First-principles data

r2SCAN predicts that Mn3Fe2Si3 (space group P63/mcm) has a heat of formation of -0.36 eV/atom.
r2SCAN predicts that Gd2MgO4 (space group No. 62) has a volume of 13.3 Å³/atom.
r2SCAN predicts that Ca3Ga2Si2 (space group No. 71) has a calculated density of 3.18 g/cm3, an energy above the convex hull of competing phases of -2 meV atom⁻¹, an E_coh of 3.64 eV/atom and a DOS(E_F) of 0.24 per eV per atom.
r2SCAN predicts that β-NaFeO2-type cadmium germanium nitride has a bulk modulus B of 163 GPa.
r2SCAN predicts that MnFeAl (space group P4/nmm) has a modulus of elasticity in shear of 58 GPa and a Young's modulus of 147 GPa.
r2SCAN predicts that Sr2Au5Zn5 (space group Cmmm) has a volume of 19.7 Å³/atom.
Boltzmann equation in the hybrid HSE06 gives lithium nickel vanadate (LiNiVO4) (space group No. 74) a coherence (tunnelling) conductivity normalised to total κ_L at 300 K (HSE06 + BTE) of 7.60 % and a HSE06 mean relative line width of the phonon modes at 300 K from the Peierls-Boltzmann equation of 3.33 %.
HSE06 gives GdTiSbO6 (space group No. 149) a computed smallest direct gap of 4.75 eV and a computed fundamental gap including spin–orbit effects of 4.61 eV.
HSE06 predicts that Nd4Cu2O7 (space group No. 12) has a maximum phonon frequency ω_max at Γ (HSE06, no NAC) of 641 cm⁻¹, a band strength A of the most intense infrared absorption with the HSE06 hybrid functional of 1933 km/mol per formula unit, a summed intensity of all IR-active modes per unit volume with the HSE06 hybrid functional of 48.16 km/mol per Å³ and a HSE06 IR intensity ratio I_max/ΣI of 21 %.
AMSET (on r²SCAN's bands) predicts that RbIn3S5 (space group No. 10) has a photodiode electron mobility μ_n of 17.6 cm²/Vs and a μ_h (photodiode) of 1.9 cm²/Vs.
r2SCAN gives Zr12AgAl3 (100) (space group No. 123) a γ_surf of 1.74 J m⁻².
PBEsol gives Y3Sn (space group Pm-3m) a magnetic moment per atom of 0.00 μ_B/atom.
r2SCAN gives HfTi2 (space group No. 191) a largest atomic magnetic moment of 0.71 Bohr magnetons, a saturation magnetization of 0.00 T, an absolute spin polarisation at the Fermi level of 0.00 % and an energetic preference for ferromagnetism over the lowest-lying alternative ordering of -15 meV per magnetic atom.
HSE06 gives Ca6TiO8 (space group No. 225) a computed E_g of 5.20 eV.
r2SCAN gives Ti3Al2O (221) (space group No. 213) a γ_surf of 2.01 J m⁻².
r²SCAN+rVV10 predicts that RhSnS (space group No. 14) has a modulus of elasticity in shear of 75 GPa and a Young's modulus of 189 GPa.
r2SCAN gives HfMoN2 (space group No. 62) a calculated density of 11.61 g/cm3, an energy above the convex hull of competing phases of 9 meV atom⁻¹, an E_coh of 6.68 eV/atom and a DOS(E_F) of 0.25 per eV per atom.
Boltzmann equation in the hybrid HSE06 gives AgMg2GaS4 (space group No. 121) a lattice thermal conductivity anisotropy ratio κ_max/κ_min at 300 K (BTE, HSE06) of 1.12, a lowest directional lattice thermal conductivity at 300 K from the Boltzmann transport equation with HSE06 of 3.45 W m⁻¹ K⁻¹, a mean relative phonon linewidth at 300 K (HSE06) of 2.0 % and a mean phonon thermal conductivity at 300 K from Boltzmann transport with the HSE06 hybrid functional of 3.73 W m⁻¹ K⁻¹.
r²SCANh predicts that Ti3GeO8 (space group Amm2) has a computed smallest direct gap of 2.96 eV, a calculated density of 4.74 g/cm3 and an energy above the convex hull of competing phases of 33 meV atom⁻¹.
r²SCAN+rVV10 gives NbI3Cl (001) (space group No. 12) a γ_surf of 0.13 J m⁻².
HSE06 predicts that Ba5NbN5 (space group No. 57) has a computed smallest direct gap of 2.05 eV.
r2SCAN predicts that CuAu6Zn2 (space group No. 136) has a heat of formation of -0.14 eV/atom.
r2SCAN gives NbMo2O6 (space group No. 136) a magnetic moment per atom of 0.00 μ_B/atom.
r2SCAN predicts that Zr6ZnSn (space group No. 200) has a bulk modulus B of 102 GPa.
HSE06 gives Hf2AgN (space group No. 63) a heat of formation of -0.95 eV/atom.
r2SCAN gives PbLu2Se4 (space group No. 62) a bulk modulus B of 54 GPa.
r2SCAN gives Au2HgIn2Sn (space group P-4m2) a heat of formation of -0.18 eV/atom.
r2SCAN predicts that Re3Rh (11-20) (space group No. 194) has a γ_surf of 3.26 J m⁻².
r²SCAN+U predicts that Ba2CaCoV2F14 (space group No. 15) has a largest atomic magnetic moment of 2.62 Bohr magnetons, a saturation magnetization of 0.00 T and an energetic preference for ferromagnetism over the lowest-lying alternative ordering of -4 meV per magnetic atom.
phonons alone in r²SCAN, at 300 K gives RhBe2 (space group No. 70) an electron mean free path λ at 300 K (r2SCAN, with any SOC correction) of 5.7 nm and an electron-phonon resistivity ρ_e-ph at T = 300 K of 18.25 μΩ cm.
PBEsol, with HSE06's band energies gives MgBeSe2 (space group I-42d) an acoustic scattering fraction of the p-type resistivity ρ_ac/ρ (nearest 5%) of 10 %, a hole transport relaxation time τ_h of 28 fs, a μ_h along c (tetragonal, trigonal or hexagonal) of 63 cm²/Vs, a μ_h (best axis, full matrix elements) of 63 cm²/Vs, an absolute value of the Seebeck coefficient S at p = 10¹⁸ cm⁻³ (p-type, same model) of 450 uV/K and a density of states effective mass m*_d of holes from HSE06 bands of 0.85 m_e.
Boltzmann equation in r²SCAN+rVV10 predicts that hafnium triselenide (HfSe3) (space group No. 11) has a Wigner coherence term as a fraction of the total lattice thermal conductivity at 300 K (r2SCAN, Boltzmann transport) of 2.26 %, a highest-to-lowest directional ratio of lattice thermal conductivity κ_l at 300 K obtained by solving the BTE with r2SCAN force constants of 9.35, a vdW-corrected r2SCAN phonon thermal conductivity κ_ph in the direction of poorest heat conduction at 300 K of 0.856 W m⁻¹ K⁻¹, a r2SCAN+vdW average phonon linewidth-to-frequency ratio at 300 K of 2.2 % and a directionally averaged lattice thermal conductivity κ_L at 300 K from the r2SCAN phonon BTE of 4.43 W m⁻¹ K⁻¹.